Task: estimate the DFT (PBEsol) result for FeCoPd4Ni10 in C2/m (+0.5% [010] uniaxial strain).
Answer: distance from Ni to its farthest first-shell neighbor 2.625 Å and average transverse strain -0.169 %

Q: What does r2SCAN+D3(BJ) give for Ni2Se3S in C2/m (biaxially strained by +0.75% in the (010) plane)?
A: The distance from Ni to its farthest first-shell neighbor is 2.401 Å and the strain along the (010) plane normal is -0.392 %.

Task: estimate the DFT (PBEsol) result for Fe3Co2Ni7 in C2 (-2% biaxial strain in the (001) plane).
Answer: distance from Ni to its farthest first-shell neighbor 2.483 Å and strain along the (001) plane normal 1.088 %

Q: What does DFT (PBEsol) give for IrCo2Ni8 in C2/m (-2% [010] uniaxial strain)?
A: The distance from Ni to its farthest first-shell neighbor is 2.580 Å and the average transverse strain is 0.776 %.

Task: estimate the DFT (PBEsol) result for Fe2PtNi5 in Cmmm.
Answer: distance from Ni to its farthest first-shell neighbor 2.618 Å

Task: estimate the DFT (PBEsol) result for FeNi2B in Pnma (biaxially strained by +1.5% in the (001) plane).
Answer: distance from Ni to its farthest first-shell neighbor 2.021 Å and strain along the (001) plane normal -1.363 %

Task: estimate the DFT (PBEsol) result for Co4NiPt4Cu in Cm (at 1.5 GPa).
Answer: distance from Ni to its farthest first-shell neighbor 2.769 Å and volumetric change -0.614 %

Task: estimate the DFT (PBEsol) result for Co2Ni2Cu3 in Imm2.
Answer: distance from Ni to its farthest first-shell neighbor 2.505 Å

Q: What does DFT (r2SCAN) give for NiAl3 in Pmmm?
A: The distance from Ni to its farthest first-shell neighbor is 2.765 Å.

Task: estimate the DFT (r2SCAN) result for La3Ni4Ga2 in C2/m (biaxially strained by -0.8% in the (100) plane).
Answer: distance from Ni to its farthest first-shell neighbor 3.178 Å and strain along the (100) plane normal 1.295 %

Task: estimate the DFT (r2SCAN) result for Mo5Ru3Ni2 in Cm (under 7.5 GPa pressure).
Answer: distance from Ni to its farthest first-shell neighbor 2.917 Å and volumetric change -2.577 %

Q: What does DFT (r2SCAN) give for Nb6Cr5Ni in Immm (-3.6% [001] uniaxial strain)?
A: The distance from Ni to its farthest first-shell neighbor is 2.737 Å and the average transverse strain is 1.485 %.